gas-phase dissociative electron attachment e⁻ + PCl2(NEtMe) → PCl(NEtMe)⁻ + Cl / ωB97M-V//ωB97X-D3(BJ) (remark: not checked against measurements) / thermochemical threshold energy at 0 K: 2.29 eV
gas-phase dissociative ionization e⁻ + AlCpCl → AlCl + Cp⁺ + 2 e⁻ / PBE0-D3(BJ)//ωB97X-D3(BJ) (remark: not checked against measurements) / thermochemical threshold energy at 0 K: 9.99 eV
e + SnCl3Br → Cl + SnCl2Br+ + 2e (dissociative ionization, gas phase) / ωB97M-V//ωB97X-D3(BJ) (remark: not checked against measurements) / thermochemical threshold energy at 0 K: 12.05 eV
e + IrI(CO)2 → I + Ir(CO)2+ + 2e (dissociative ionization, gas phase) / CCSD(T)//ωB97X-D3(BJ) (remark: not checked against measurements; a ground state's spin is unsure) / thermochemical threshold energy at 0 K: 11.26 eV
gas-phase dissociative electron attachment e⁻ + SiH2Et2 → SiHEt2⁻ + H / PBE0-D3(BJ)//ωB97X-D3(BJ) (remark: not checked against measurements) / thermochemical threshold energy at 0 K: 2.84 eV
I-loss channel forming Ir(CO)3⁻ in DEA to gaseous IrI(CO)3 / CCSD(T)//ωB97X-D3(BJ) (remark: not checked against measurements) / thermochemical threshold energy at 0 K: 0.41 eV
the gas-phase dissociative electron attachment e⁻ + SnH3I → SnH2I⁻ + H / CCSD(T)//ωB97X-D3(BJ) (remark: not checked against measurements) / thermochemical threshold energy at 0 K: 0.40 eV
the gas-phase dissociative electron attachment e⁻ + CCl3Br → CCl2Br⁻ + Cl / ωB97M-V//ωB97X-D3(BJ) (remark: not checked against measurements) / thermochemical threshold energy at 0 K: 0.83 eV
gas-phase negative ion formation via e⁻ + AlH(AsH3) → Al(AsH3) + H⁻ / B2GP-PLYP-D3(BJ)//ωB97X-D3(BJ) (remark: not checked against measurements; the neutral has a lower form) / thermochemical threshold energy at 0 K: 2.41 eV
gas-phase dissociative ionization e⁻ + nPrCHO → CH2CH2CHO⁺ (much stretched) + CH3 + 2 e⁻, parent molecule: butanal / CCSD(T)//ωB97X-D3(BJ) (remark: DFT may falsely share the charge between the ion's pieces) / thermochemical threshold energy at 0 K: 11.88 eV
ionizing electron–CF3CHFCF3 collision producing CF3CHF + CF3⁺ + 2e in the gas phase, parent molecule: 1,1,1,2,3,3,3-heptafluoropropane / ωB97M-V//ωB97X-D3(BJ) / thermochemical threshold energy at 0 K: 12.92 eV
electron-impact ion-pair formation of Pb⁺ and O⁻ from gas-phase PbO / B2GP-PLYP-D3(BJ)//ωB97X-D3(BJ) (remark: not checked against measurements) / thermochemical threshold energy at 0 K: 9.81 eV
gas-phase dissociative electron attachment e⁻ + NiCl2(OMe2) → NiCl2⁻ + Me2O / r2SCAN-D4//ωB97X-D3(BJ) (remark: not checked against measurements) / thermochemical threshold energy at 0 K: -1.80 eV
the gas-phase ion-pair formation e⁻ + PH2Cl → PHCl⁺ + H⁻ + e⁻ / CCSD(T)//ωB97X-D3(BJ) (remark: not checked against measurements) / thermochemical threshold energy at 0 K: 11.59 eV
gas-phase dissociative electron attachment e⁻ + SiMeI2 → SiI2⁻ + CH3 / PBE0-D3(BJ)//ωB97X-D3(BJ) (remark: not checked against measurements) / thermochemical threshold energy at 0 K: 0.37 eV
e + W(O)H → H + WO+ + 2e (dissociative ionization, gas phase) / CCSD(T)//ωB97X-D3(BJ) (remark: not checked against measurements; some of this molecule's thresholds have a large triples correction) / thermochemical threshold energy at 0 K: 10.54 eV
the gas-phase ion-pair formation e⁻ + AcOEt → OAc⁻ + C2H5⁺ + e⁻, parent molecule: ethyl acetate / r2SCAN-D4//ωB97X-D3(BJ) (remark: not checked against measurements) / thermochemical threshold energy at 0 K: 8.67 eV
gas-phase dissociative electron attachment e⁻ + BCl2(OiPr) → BCl2⁻ + OiPr / B2GP-PLYP-D3(BJ)//ωB97X-D3(BJ) (remark: not checked against measurements) / thermochemical threshold energy at 0 K: 4.68 eV
the gas-phase dissociative ionization e⁻ + CF2BrI → CF2Br + I⁺ + 2 e⁻ / PBE0-D3(BJ)//ωB97X-D3(BJ) / thermochemical threshold energy at 0 K: 12.35 eV
gas-phase ion-pair dissociation e⁻ + CoCl2(C2H4) → CoCl(C2H4)⁺ + Cl⁻ + e⁻ / B2GP-PLYP-D3(BJ)//ωB97X-D3(BJ) (remark: not checked against measurements) / thermochemical threshold energy at 0 K: 7.63 eV
gas-phase dissociative electron attachment e⁻ + ScMe → Sc + CH3⁻ / r2SCAN-D4//ωB97X-D3(BJ) (remark: not checked against measurements) / thermochemical threshold energy at 0 K: 2.59 eV
gas-phase dissociative ionization e⁻ + SiMe(OEt) → Si(OEt)⁺ + CH3 + 2 e⁻ / CCSD(T)//ωB97X-D3(BJ) (remark: not checked against measurements) / thermochemical threshold energy at 0 K: 9.23 eV
electron-induced heterolysis SO(OH) → SO⁺ + OH⁻ in the gas phase / B2GP-PLYP-D3(BJ)//ωB97X-D3(BJ) (remark: not checked against measurements) / thermochemical threshold energy at 0 K: 11.36 eV
Br-loss channel forming MoBr2⁻ in DEA to gaseous MoBr3 / ωB97M-V//ωB97X-D3(BJ) (remark: not checked against measurements) / thermochemical threshold energy at 0 K: 0.60 eV
the gas-phase ion-pair formation e⁻ + BFBr → BF⁺ + Br⁻ + e⁻ / CCSD(T)//ωB97X-D3(BJ) (remark: not checked against measurements) / thermochemical threshold energy at 0 K: 9.77 eV
the gas-phase ion-pair formation e⁻ + MoOCl(OH) → MoCl(OH)⁺ + O⁻ + e⁻ / CCSD(T)//ωB97X-D3(BJ) (remark: not checked against measurements; some of this molecule's thresholds have a large triples correction) / thermochemical threshold energy at 0 K: 13.28 eV
ionizing electron–Ru(C4H6)(CO) collision producing Ru(C4H6) + CO⁺ + 2e in the gas phase, ligand: butadiene / ωB97M-V//ωB97X-D3(BJ) (remark: not checked against measurements) / thermochemical threshold energy at 0 K: 16.28 eV
the gas-phase dissociative ionization e⁻ + OEt → MeCHO⁺ + H + 2 e⁻, parent molecule: ethoxyl radical / ωB97M-V//ωB97X-D3(BJ) (remark: not checked against measurements; a structure keeps a stray imaginary mode) / thermochemical threshold energy at 0 K: 10.79 eV
gas-phase dissociative ionization e⁻ + BH3(OMe2) → BH2(OMe2) + H⁺ + 2 e⁻ / B2GP-PLYP-D3(BJ)//ωB97X-D3(BJ) (remark: not checked against measurements) / thermochemical threshold energy at 0 K: 17.85 eV
gas-phase dissociative ionization e⁻ + HfCpMe3 → HfCpMe2⁺ + CH3 + 2 e⁻ / PBE0-D3(BJ)//ωB97X-D3(BJ) (remark: not checked against measurements) / thermochemical threshold energy at 0 K: 9.17 eV
electron-induced heterolysis BH(OH)2 → BH(OH)⁺ + OH⁻ in the gas phase / CCSD(T)//ωB97X-D3(BJ) (remark: not checked against measurements) / thermochemical threshold energy at 0 K: 11.54 eV
gas-phase negative ion formation via e⁻ + BiCl3 → BiCl2 + Cl⁻ / ωB97M-V//ωB97X-D3(BJ) (remark: not checked against measurements) / thermochemical threshold energy at 0 K: -0.54 eV